Relaxed structures from a DFT study of Cd on Ga's site next to Si on Ga's site in GaN (P63mc)

They can include metastable forms and reference structures, such as a clean host or a free molecule. Learned potentials proposed many of the starting structures, and made any amorphous part.

A periodic cell (CdGa148N150Si, charge +1, net moment 1 μB), relaxed in HSEsol:
300
Lattice="15.8109 0 0 -7.9054 13.6926 0 0 0 15.4283" pbc="T T T"
Ga -0.027 1.8 0.029
Ga 3.155 1.827 0.001
Ga 9.487 1.832 0.004
Ga 11.034 4.53 0.004
Cd -1.631 4.58 0.011
Ga 1.631 4.593 0.018
Ga 4.755 4.571 0.003
Ga 7.891 4.567 0.002
Ga -3.167 7.328 0
Ga 3.17 7.312 0
Ga 6.33 7.304 -0.001
Ga -4.753 10.05 0.003
Ga 4.748 10.032 0.001
Ga 7.902 10.043 -0.001
Ga 1.594 10.06 0.001
Ga -6.332 12.772 0.008
Ga -3.165 12.782 0.001
Ga -0.002 12.78 0.002
Ga 3.172 12.761 0.012
Ga 6.297 12.772 0.009
N 12.637 1.816 1.775
N -0.009 1.824 1.945
N 3.155 1.826 1.938
N 6.323 1.825 1.936
N 9.486 1.824 1.934
N 1.583 4.564 1.945
N 4.744 4.564 1.939
N 7.903 4.563 1.938
N 11.068 4.553 1.936
N -3.157 7.3 1.937
N 0.002 7.306 1.938
N 3.163 7.303 1.938
N 6.327 7.302 1.937
N 9.492 7.298 1.935
N -4.745 10.042 1.939
N -1.581 10.042 1.936
N 1.585 10.045 1.939
N 4.746 10.039 1.938
N 7.905 10.042 1.936
N -6.328 12.779 1.94
N -3.166 12.78 1.938
N -0.001 12.779 1.939
N 3.163 12.774 1.941
N 6.318 12.781 1.937
N -1.575 4.55 2.137
Ga 1.582 0.908 2.579
Ga 4.741 0.912 2.571
Ga 7.899 0.909 2.572
Ga 11.055 0.903 2.553
Ga 14.223 0.91 2.557
Ga 0.018 3.649 2.62
Ga 6.323 3.65 2.575
Ga 12.638 3.644 2.585
Ga 3.167 3.651 2.579
Ga 9.479 3.652 2.576
Ga -1.574 6.401 2.605
Ga 1.58 6.395 2.579
Ga 4.745 6.391 2.573
Ga 7.907 6.39 2.572
Ga 11.074 6.387 2.571
Ga -3.162 9.128 2.572
Ga 0.001 9.132 2.573
Ga 3.163 9.128 2.573
Ga 6.326 9.125 2.573
Ga 9.487 9.125 2.57
Ga -4.743 11.866 2.575
Ga -1.584 11.866 2.572
Ga 1.575 11.864 2.577
Ga 4.741 11.856 2.579
Ga 7.905 11.863 2.575
N 1.578 0.909 4.513
N 4.741 0.913 4.509
N 7.905 0.912 4.508
N 11.074 0.914 4.485
N 14.216 0.918 4.489
N 0.018 3.64 4.548
N 6.324 3.649 4.511
N 9.482 3.649 4.509
N 12.632 3.627 4.518
N 3.165 3.65 4.514
N -1.581 6.402 4.541
N 1.581 6.389 4.516
N 4.745 6.39 4.51
N 7.906 6.388 4.509
N 11.07 6.385 4.51
N -3.164 9.129 4.51
N 0.001 9.131 4.511
N 3.163 9.129 4.51
N 6.325 9.128 4.51
N 9.485 9.127 4.508
N -4.745 11.867 4.511
N -1.583 11.868 4.509
N 1.58 11.869 4.511
N 4.742 11.865 4.51
N 7.902 11.868 4.509
Ga 3.161 1.825 5.146
Ga 6.323 1.825 5.144
Ga 9.486 1.824 5.136
Ga -1.583 4.56 5.128
Ga 4.746 4.565 5.144
Ga 7.903 4.564 5.144
Ga 11.061 4.561 5.147
Ga 3.164 7.303 5.143
Ga 6.326 7.302 5.143
Ga 9.487 7.301 5.141
Ga -4.745 10.041 5.142
Ga -1.582 10.042 5.141
Ga 1.582 10.042 5.144
Ga 4.744 10.038 5.146
Ga 7.905 10.04 5.144
Ga -6.325 12.776 5.146
Ga -3.164 12.78 5.143
Ga -0.003 12.779 5.144
Ga 3.161 12.778 5.138
Ga 6.321 12.779 5.138
Ga -0.002 1.818 5.152
Ga 12.642 1.818 5.16
Ga 1.59 4.566 5.16
Ga -3.166 7.306 5.153
Ga 0.003 7.308 5.155
N -0.004 1.82 7.088
N 3.16 1.824 7.083
N 6.323 1.824 7.082
N 9.486 1.823 7.075
N 12.646 1.82 7.091
N -1.585 4.561 7.076
N 1.583 4.564 7.095
N 4.744 4.564 7.082
N 7.905 4.563 7.083
N 11.064 4.562 7.084
N -3.166 7.304 7.09
N 0.002 7.305 7.091
N 3.165 7.304 7.08
N 6.325 7.303 7.081
N 9.485 7.303 7.079
N -4.746 10.042 7.08
N -1.582 10.043 7.079
N 1.582 10.043 7.081
N 4.744 10.042 7.083
N 7.905 10.042 7.082
N -6.327 12.779 7.084
N -3.164 12.78 7.082
N -0.001 12.78 7.082
N 3.162 12.78 7.076
N 6.323 12.779 7.076
Ga 1.581 0.911 7.715
Ga 4.742 0.912 7.714
Ga 7.904 0.913 7.714
Ga 11.06 0.908 7.713
Ga 14.228 0.906 7.714
Ga 3.166 3.65 7.715
Ga 9.484 3.648 7.714
Ga -0.005 3.651 7.711
Ga 6.324 3.65 7.713
Ga 12.647 3.653 7.711
Ga -1.582 6.387 7.71
Ga 1.585 6.394 7.712
Ga 4.744 6.39 7.713
Ga 7.905 6.39 7.713
Ga 11.063 6.389 7.713
Ga -3.163 9.132 7.711
Ga -0.001 9.133 7.712
Ga 3.162 9.129 7.713
Ga 6.325 9.128 7.713
Ga 9.486 9.128 7.713
Ga -4.744 11.866 7.713
Ga -1.583 11.867 7.713
Ga 1.58 11.867 7.712
Ga 4.742 11.867 7.713
Ga 7.903 11.866 7.714
N 1.586 6.394 9.647
N -3.164 9.134 9.649
N 0 9.136 9.648
N 1.579 0.913 9.656
N 4.741 0.913 9.655
N 7.906 0.914 9.656
N 11.06 0.909 9.651
N 14.227 0.907 9.65
N 3.165 3.649 9.653
N 9.485 3.646 9.656
N -0.005 3.651 9.661
N 6.324 3.65 9.653
N 12.646 3.651 9.653
N -1.582 6.388 9.655
N 4.745 6.39 9.652
N 7.906 6.389 9.653
N 11.062 6.387 9.651
N 3.163 9.13 9.652
N 6.325 9.129 9.653
N 9.485 9.128 9.653
N -4.746 11.868 9.653
N -1.583 11.869 9.652
N 1.582 11.87 9.653
N 4.742 11.869 9.657
N 7.901 11.868 9.656
Ga -0.005 1.819 10.274
Ga 3.161 1.826 10.284
Ga 6.323 1.826 10.284
Ga 9.485 1.823 10.289
Ga 12.643 1.819 10.258
Ga -1.589 4.565 10.287
Ga 1.587 4.571 10.265
Ga 4.745 4.566 10.282
Ga 7.903 4.564 10.281
Ga 11.063 4.564 10.28
Ga -3.169 7.308 10.268
Ga 0.006 7.31 10.267
Ga 3.166 7.305 10.283
Ga 6.325 7.302 10.283
Ga 9.485 7.303 10.285
Ga -4.745 10.042 10.282
Ga -1.582 10.043 10.282
Ga 1.582 10.043 10.281
Ga 4.743 10.04 10.281
Ga 7.905 10.04 10.284
Ga -6.326 12.778 10.282
Ga -3.164 12.78 10.283
Ga -0.002 12.779 10.282
Ga 3.16 12.779 10.287
Ga 6.322 12.778 10.289
N -0.017 1.812 12.225
N 3.154 1.827 12.228
N 6.324 1.825 12.226
N 9.495 1.819 12.241
N 12.642 1.809 12.191
N 1.591 4.574 12.205
N 4.744 4.566 12.222
N 7.903 4.563 12.221
N 11.064 4.56 12.225
N -3.176 7.312 12.202
N 0.016 7.315 12.2
N 3.167 7.306 12.223
N 6.327 7.303 12.223
N 9.488 7.301 12.227
N -4.747 10.045 12.222
N -1.582 10.043 12.223
N 1.586 10.048 12.221
N 4.746 10.042 12.222
N 7.905 10.044 12.227
N -6.329 12.781 12.225
N -3.165 12.782 12.224
N -0.002 12.78 12.223
N 3.163 12.785 12.236
N 6.32 12.788 12.241
N -1.598 4.562 12.253
Ga 1.575 0.911 12.849
Ga 14.204 0.92 12.845
Ga 12.621 3.614 12.838
Ga 0.015 3.653 12.794
Ga 3.165 3.655 12.848
Ga -1.578 6.43 12.819
Ga 1.583 6.398 12.846
Ga -3.165 9.133 12.85
Ga 4.74 0.913 12.854
Ga 7.903 0.909 12.854
Ga 11.078 0.912 12.851
Ga 6.322 3.651 12.852
Ga 9.477 3.652 12.853
Ga 4.746 6.392 12.854
Ga 7.906 6.389 12.854
Ga 11.072 6.388 12.85
Ga 0.004 9.136 12.851
Ga 3.163 9.131 12.853
Ga 6.326 9.127 12.853
Ga 9.487 9.128 12.854
Ga -4.745 11.868 12.852
Ga -1.584 11.868 12.853
Ga 1.578 11.869 12.853
Ga 4.74 11.859 12.854
Ga 7.904 11.867 12.855
N 0.186 3.554 14.714
N -1.561 6.573 14.713
N 1.553 0.91 14.795
N 4.736 0.915 14.795
N 7.922 0.912 14.796
N 11.169 0.935 14.847
N 14.083 0.984 14.843
N 12.485 3.396 14.773
N 3.18 3.65 14.791
N 6.321 3.647 14.792
N 9.456 3.643 14.792
N 1.585 6.399 14.792
N 4.748 6.392 14.795
N 7.91 6.388 14.794
N 11.087 6.357 14.796
N 3.166 9.135 14.793
N 6.327 9.129 14.793
N 9.485 9.127 14.796
N -3.173 9.153 14.791
N 0.02 9.17 14.791
N -4.752 11.877 14.793
N -1.583 11.876 14.794
N 1.591 11.891 14.795
N 4.741 11.86 14.794
N 7.885 11.889 14.798
Ga 6.326 1.825 15.427
Si 12.603 1.798 15.418
Ga 0.017 7.347 15.426
Ga 9.495 7.294 15.425
Ga -1.579 10.049 15.424

A periodic cell (CdGa148N150Si), relaxed in HSEsol:
300
Lattice="15.8109 0 0 -7.9054 13.6926 0 0 0 15.4283" pbc="T T T"
Ga 0.006 1.832 0.001
Ga 9.493 1.837 0.002
Ga 11.045 4.532 0.002
Cd -1.587 4.566 0.001
Ga 4.755 4.564 0.001
Ga 7.894 4.567 0.002
Ga 6.327 7.303 -0.001
Ga 4.746 10.031 0.001
Ga 7.9 10.045 -0.001
Ga -4.752 10.053 0.002
Ga 1.592 10.056 0
Ga -6.325 12.772 0.005
Ga -3.165 12.78 -0.001
Ga 0 12.779 0.002
Ga 3.175 12.763 0.012
Ga 6.302 12.784 0.005
N 12.637 1.819 1.773
N -0.004 1.825 1.937
N 3.158 1.825 1.935
N 6.325 1.825 1.937
N 9.487 1.825 1.935
N 1.584 4.562 1.939
N 4.747 4.564 1.941
N 7.903 4.564 1.941
N 11.063 4.557 1.938
N -3.163 7.308 1.941
N 0 7.307 1.939
N 3.162 7.302 1.938
N 6.326 7.303 1.939
N 9.489 7.3 1.937
N -4.748 10.045 1.942
N -1.582 10.043 1.937
N 1.585 10.046 1.94
N 4.744 10.04 1.939
N 7.903 10.043 1.938
N -6.327 12.777 1.943
N -3.164 12.78 1.939
N 0 12.78 1.94
N 3.164 12.775 1.942
N 6.319 12.782 1.937
N -1.583 4.561 2.156
Ga 11.061 0.907 2.55
Ga 14.23 0.917 2.544
Ga 1.58 0.911 2.57
Ga 4.74 0.913 2.567
Ga 7.901 0.911 2.571
Ga 0.01 3.653 2.602
Ga 3.162 3.653 2.569
Ga 6.323 3.651 2.574
Ga 9.48 3.654 2.575
Ga 12.642 3.654 2.579
Ga -1.581 6.4 2.6
Ga 1.575 6.388 2.568
Ga 4.742 6.39 2.57
Ga 7.906 6.39 2.571
Ga 11.074 6.39 2.569
Ga -3.164 9.13 2.571
Ga 0 9.128 2.569
Ga 3.161 9.125 2.571
Ga 6.325 9.126 2.573
Ga 9.486 9.127 2.569
Ga -4.744 11.867 2.574
Ga -1.584 11.866 2.57
Ga 1.576 11.864 2.576
Ga 4.743 11.859 2.576
Ga 7.905 11.866 2.572
N 1.579 0.909 4.509
N 4.743 0.913 4.508
N 7.906 0.912 4.509
N 11.074 0.914 4.485
N 14.216 0.919 4.484
N 0.018 3.641 4.542
N 6.325 3.65 4.512
N 12.627 3.627 4.519
N 3.165 3.651 4.51
N 9.481 3.65 4.51
N -1.583 6.41 4.544
N 1.58 6.389 4.512
N 4.744 6.39 4.51
N 7.905 6.389 4.51
N 11.068 6.387 4.511
N -3.166 9.132 4.512
N 0.002 9.133 4.51
N 3.163 9.13 4.51
N 6.324 9.129 4.511
N 9.484 9.128 4.509
N -4.745 11.868 4.512
N -1.582 11.869 4.51
N 1.58 11.87 4.512
N 4.742 11.865 4.51
N 7.902 11.868 4.509
Ga -0.002 1.821 5.144
Ga 3.16 1.826 5.14
Ga 6.323 1.825 5.143
Ga 9.487 1.825 5.135
Ga -1.583 4.562 5.115
Ga 4.744 4.564 5.141
Ga 7.902 4.564 5.144
Ga 11.062 4.562 5.146
Ga 3.161 7.302 5.139
Ga 6.324 7.302 5.143
Ga 9.487 7.302 5.141
Ga -4.745 10.042 5.142
Ga -1.582 10.042 5.141
Ga 1.581 10.042 5.143
Ga 4.743 10.039 5.145
Ga 7.904 10.041 5.143
Ga -6.325 12.779 5.143
Ga -3.163 12.781 5.142
Ga -0.002 12.78 5.144
Ga 3.162 12.78 5.136
Ga 6.321 12.783 5.134
Ga 12.644 1.82 5.156
Ga 1.587 4.565 5.152
Ga -3.166 7.308 5.153
Ga 0.002 7.308 5.151
N -0.004 1.819 7.082
N 3.161 1.824 7.08
N 6.324 1.824 7.082
N 9.487 1.824 7.075
N 12.646 1.82 7.088
N -1.585 4.562 7.069
N 1.583 4.564 7.09
N 4.744 4.564 7.08
N 7.906 4.563 7.083
N 11.064 4.563 7.084
N -3.167 7.305 7.09
N 0.002 7.306 7.089
N 3.165 7.304 7.078
N 6.325 7.303 7.082
N 9.484 7.303 7.08
N -4.746 10.042 7.081
N -1.582 10.043 7.079
N 1.582 10.043 7.081
N 4.743 10.043 7.084
N 7.904 10.042 7.082
N -6.327 12.779 7.082
N -3.163 12.78 7.082
N 0 12.781 7.083
N 3.162 12.781 7.076
N 6.322 12.779 7.073
Ga 1.581 0.912 7.713
Ga 4.742 0.913 7.715
Ga 7.905 0.913 7.715
Ga 11.062 0.91 7.714
Ga 14.23 0.908 7.713
Ga 3.164 3.65 7.713
Ga 9.486 3.649 7.715
Ga -0.006 3.652 7.708
Ga 6.323 3.651 7.714
Ga 12.651 3.655 7.709
Ga -1.582 6.386 7.708
Ga 1.584 6.392 7.712
Ga 4.743 6.39 7.713
Ga 7.905 6.39 7.714
Ga 11.064 6.39 7.714
Ga -3.163 9.132 7.713
Ga -0.001 9.131 7.713
Ga 3.161 9.128 7.713
Ga 6.324 9.128 7.714
Ga 9.486 9.128 7.714
Ga -4.745 11.867 7.713
Ga -1.583 11.867 7.714
Ga 1.581 11.867 7.713
Ga 4.743 11.868 7.713
Ga 7.903 11.867 7.713
N 14.228 0.906 9.647
N 3.166 3.648 9.649
N 1.586 6.393 9.645
N -3.163 9.134 9.649
N 0 9.135 9.649
N 1.581 0.912 9.652
N 4.742 0.913 9.654
N 7.907 0.914 9.657
N 11.061 0.909 9.651
N -0.004 3.65 9.653
N 9.486 3.647 9.657
N 6.325 3.65 9.653
N 12.648 3.652 9.65
N -1.582 6.387 9.651
N 4.744 6.39 9.651
N 7.905 6.389 9.653
N 11.062 6.387 9.65
N 3.162 9.129 9.652
N 6.324 9.128 9.654
N 9.485 9.128 9.653
N -4.745 11.868 9.652
N -1.582 11.868 9.653
N 1.583 11.869 9.654
N 4.742 11.869 9.657
N 7.901 11.868 9.655
Ga -0.003 1.821 10.279
Ga 3.16 1.826 10.287
Ga 6.323 1.826 10.286
Ga 9.487 1.824 10.292
Ga 12.647 1.822 10.261
Ga -1.584 4.564 10.298
Ga 1.585 4.567 10.272
Ga 4.743 4.564 10.284
Ga 7.904 4.564 10.283
Ga 11.068 4.564 10.284
Ga -3.166 7.306 10.273
Ga 0.004 7.305 10.273
Ga 3.163 7.302 10.285
Ga 6.324 7.301 10.285
Ga 9.486 7.302 10.287
Ga -4.744 10.042 10.284
Ga -1.582 10.041 10.286
Ga 1.581 10.041 10.284
Ga 4.742 10.04 10.283
Ga 7.905 10.041 10.286
Ga -6.325 12.78 10.284
Ga -3.164 12.78 10.285
Ga -0.001 12.779 10.285
Ga 3.161 12.78 10.289
Ga 6.323 12.781 10.291
N -0.013 1.806 12.217
N 3.156 1.825 12.227
N 6.326 1.824 12.227
N 9.497 1.82 12.242
N 12.644 1.811 12.191
N -1.591 4.559 12.249
N 1.594 4.572 12.2
N 4.747 4.565 12.221
N 7.905 4.563 12.222
N 11.067 4.56 12.225
N -3.177 7.313 12.201
N 0.013 7.312 12.201
N 3.166 7.304 12.224
N 6.326 7.302 12.224
N 9.487 7.301 12.228
N -4.747 10.045 12.221
N -1.582 10.042 12.224
N 1.585 10.047 12.223
N 4.744 10.041 12.223
N 7.904 10.044 12.227
N -6.327 12.778 12.222
N -3.164 12.78 12.224
N 0 12.78 12.225
N 3.163 12.785 12.237
N 6.32 12.787 12.24
Ga 14.211 0.925 12.848
Ga 0.025 3.643 12.841
Ga 12.633 3.62 12.848
Ga -1.582 6.421 12.84
Ga 1.575 0.91 12.859
Ga 4.74 0.913 12.857
Ga 7.905 0.91 12.857
Ga 11.083 0.915 12.854
Ga 3.162 3.655 12.857
Ga 6.323 3.652 12.856
Ga 9.483 3.655 12.858
Ga 1.579 6.39 12.852
Ga 4.743 6.389 12.857
Ga 7.906 6.389 12.856
Ga 11.075 6.389 12.854
Ga -3.166 9.13 12.857
Ga 0.002 9.129 12.857
Ga 3.161 9.127 12.856
Ga 6.325 9.126 12.854
Ga 9.487 9.129 12.856
Ga -4.745 11.867 12.856
Ga -1.584 11.866 12.857
Ga 1.579 11.867 12.856
Ga 4.742 11.86 12.856
Ga 7.906 11.869 12.856
N 0.172 3.553 14.72
N -1.585 6.591 14.722
N 1.568 0.883 14.797
N 4.744 0.912 14.796
N 7.927 0.912 14.798
N 11.171 0.934 14.848
N 14.086 0.984 14.841
N 12.471 3.399 14.774
N 3.199 3.65 14.793
N 6.329 3.648 14.794
N 9.457 3.647 14.794
N 1.583 6.392 14.792
N 4.748 6.392 14.796
N 7.908 6.39 14.796
N 11.081 6.363 14.797
N 3.166 9.132 14.795
N 6.326 9.129 14.794
N 9.482 9.129 14.797
N -3.183 9.164 14.794
N 0.02 9.169 14.794
N -4.749 11.872 14.795
N -1.58 11.875 14.796
N 1.594 11.89 14.796
N 4.743 11.86 14.796
N 7.886 11.886 14.799
Ga 3.153 1.826 15.42
Ga 6.328 1.825 15.425
Si 12.611 1.806 15.412
Ga 1.607 4.556 15.42
Ga -3.162 7.334 15.424
Ga 0.003 7.332 15.42
Ga 3.16 7.301 15.425
Ga 9.495 7.295 15.425
Ga -1.582 10.044 15.422
